Simulation summary

crystal  space group  functional  remark  result
Ge2Si5H2  Cmcm  r2SCAN+D4  -  density 2.88 g/cc; decomposition energy ΔEd (compound minus competing phases) 26 meV per atom
magnesium tungsten oxide (Mg2W3O8)  P6_3mc, #186  r2SCAN meta-GGA  -  volume 11 Å3/atom
silver tin phosphide (Ag3Sn5P6)  I-43m, #217  r2SCAN meta-GGA  -  density 5.62 g/cc; decomposition energy ΔEd (compound minus competing phases) 19 meV per atom; cohesive energy 3.27 eV per atom
Zn8Ga4NbSb3N16(01-1) surface  P1, #1  r2SCAN meta-GGA  -  surface formation energy 1.4 J/m²
Cs2PbC14Bi6  P1  r2SCAN+rVV10  -  K0 49 GPa
silver platinum sulfide (Ag2PtS3)  C2/m, #12  r2SCAN+rVV10  -  computed minimum direct band gap 0.45 eV
Sc3ThTiCN4  C2/m, #12  r2SCAN meta-GGA  -  density 6.33 g/cc; cohesive energy 6.64 eV per atom; D(EF) 0.151 per eV per atom
BiHf7Si7BO32(110) surface  P-42m, #111  r2SCAN+rVV10  may be polar  surface formation energy 1.3 J/m²
RhSn10Ge4SbO32  P1, #1  HSE06 hybrid DFT  -  computed bandgap 2.0 eV
ErTmAu2 intermetallic  Amm2, #38  r2SCAN meta-GGA  -  average formation energy E_f for a vacancy set 1.69 eV
MgInAsTe  Pmn2_1, #31  r2SCANh  -  volume 31 Å3/atom
lithium titanium boride (Li2TiB4)  R-3m, #166  r2SCAN meta-GGA  -  enthalpy of formation -0.6 eV per atom